reaction Mo((CH3)3CN)Cl* → Mo((CH3)3CN)* + Cl* on Mo(110) by optB88-vdW//rev-vdW-DF2 (remark: this method puts whole depositions too far uphill; a bond is so stretched that an adsorbate may be little more than its pieces; a ligand is bound by another atom than usual) -> energy of reaction with all species adsorbed separately -0.28 eV
the reaction RuO(CH2CHCHCH2)* → RuO* + CH2CHCHCH2* on Ru(10-15) by optB88-vdW//rev-vdW-DF2 (remark: this method puts whole depositions too far uphill; a bond is so stretched that an adsorbate may be little more than its pieces) -> energy of reaction with all species adsorbed separately -0.61 eV
decomposition CH2CHCH* → CHCHCH* + H* over Si-terminated PtSi(011), indexed with b < a < c by rev-vdW-DF2 (remark: not checked against measurements) -> energy of reaction with all species adsorbed separately 0.27 eV
OH-terminated amorphous SiO2 (4.1 OH/nm²), reaction O-H* + O-SiPh(OMe)2* → (O)2SiPh(OMe)* + MeOH (later ligand exchange; following O-H* + SiPh(OMe)3 → O-SiPh(OMe)2* + MeOH; the grafted Si is bonded to one O of the surface), 1.45 nm² cell by rev-vdW-DF2//r2SCAN+rVV10 (remark: not checked against measurements; one patch of a glass that a learned potential made) -> E_rxn to the isolated products, best site sampled 0.78 eV
conversion of adsorbed CHCHCCH and adsorbed oxygen into adsorbed CHCCHC and adsorbed OH on Ir(211) by RPBE//rev-vdW-DF2 (remark: not checked against measurements) -> energy of reaction with all species adsorbed separately 0.19 eV
reaction Ti(Cp)* + H* → Ti* + CpH* on Al-terminated Al3Ti(110) by RPBE//rev-vdW-DF2 (remark: this method puts whole depositions too far uphill) -> energy of reaction with all species adsorbed separately 2.18 eV
CHCO(ads) → CH(ads) + CO(ads) on Rh(111) by rev-vdW-DF2 (remark: not checked against measurements) -> energy of reaction with all species adsorbed separately -1.19 eV